Compound; Symmetry; Theory; Enthalpy of formation [eV atom⁻¹]
ordered RbLiZn₀.₅Cd₀.₅Se₂; C222, no. 21; PBEsol; -1.05